## AgNi2Mn3P3 in Amm2, -0.8% (001) biaxial strain
RPBE results
density of electronic states g(E) within roughly 0.2 eV on either side of the Fermi level: 0.625 states/eV per atom
electron spin polarization in an energy window around EF: -26.11 %
maximum local spin moment: 2.333 Bohr magnetons

## NbSnPb2O6 in P4/mmm
TPSS results
density of electronic states g(E) within roughly 0.2 eV on either side of the Fermi level: 0.355 states/eV per atom

## ZrS2 in Fm-3m
DFT-PBE results
remark: doubtful
density of electronic states g(E) within roughly 0.2 eV on either side of the Fermi level: 0.131 states/eV per atom

## Mo2SbS2 in P2_1/m
DFT-PBEsol results
density of electronic states g(E) within roughly 0.2 eV on either side of the Fermi level: 0.323 states/eV per atom

## NiBN2 in P-3m1, external pressure of 8 GPa
rev-vdW-DF2 results
density of electronic states g(E) within roughly 0.2 eV on either side of the Fermi level: 0.285 states/eV per atom

## Ni3Pt3FeMn in P-4m2, lattice parameters set to MnFeCo3Ni3 values
DFT-PBEsol results
remark: doubtful
density of electronic states g(E) within roughly 0.2 eV on either side of the Fermi level: 1.086 states/eV per atom
electron spin polarization in an energy window around EF: 3.24 %

## WVSe4, freestanding sheet
DFT-PBE results
density of electronic states g(E) within roughly 0.2 eV on either side of the Fermi level: 0.597 states/eV per atom

## Ni4GeSi3 in Pm, +0.8% uniaxial strain along [001]
DFT-PBE results
density of electronic states g(E) within roughly 0.2 eV on either side of the Fermi level: 0.311 states/eV per atom
energy difference ΔE with respect to the unstrained lattice: 0.362 meV/atom
uniaxial stress (tension positive): 0.823 GPa

## Pd4Ba2PAs3 in P4mm
DFT-PBE results
remark: doubtful
density of electronic states g(E) within roughly 0.2 eV on either side of the Fermi level: 0.406 states/eV per atom

## NiMnB2P2 in Pm, -1.2% (010) biaxial strain
DFT-PBEsol results
density of electronic states g(E) within roughly 0.2 eV on either side of the Fermi level: 0.412 states/eV per atom
electron spin polarization in an energy window around EF: -5.31 %
maximum local spin moment: 1.481 Bohr magnetons
energy difference ΔE with respect to the unstrained lattice: 3.292 meV/atom
average of the two in-plane principal stresses (tension taken as positive): -4.177 GPa

## AlNi2As in Pmc2_1
AM05 results
density of electronic states g(E) within roughly 0.2 eV on either side of the Fermi level: 0.356 states/eV per atom

## V2Hf3N5 in R-3m, uniaxial [0001] strain of +1%
DFT-PBE results
remark: doubtful
density of electronic states g(E) within roughly 0.2 eV on either side of the Fermi level: 0.545 states/eV per atom
electron spin polarization in an energy window around EF: 24.24 %
maximum local spin moment: 0.618 Bohr magnetons

## Pt5Mo in Cm
DFT (LDA) results
density of electronic states g(E) within roughly 0.2 eV on either side of the Fermi level: 0.974 states/eV per atom

## Co4NbTi in F-43m, +1.5% (110) biaxial strain
DFT-PBEsol results
density of electronic states g(E) within roughly 0.2 eV on either side of the Fermi level: 1.553 states/eV per atom
energy difference ΔE with respect to the unstrained lattice: 7.275 meV/atom
average of the two in-plane principal stresses (tension taken as positive): 6.570 GPa

## MoNbN2 in P-3m1
rSCAN results
density of electronic states g(E) within roughly 0.2 eV on either side of the Fermi level: 0.387 states/eV per atom
⟨vF⟩: 6.203 10⁵ m/s

## TiVSi4 in Amm2, +2.4% biaxial strain in the (010) plane
DFT-PBE results
density of electronic states g(E) within roughly 0.2 eV on either side of the Fermi level: 0.513 states/eV per atom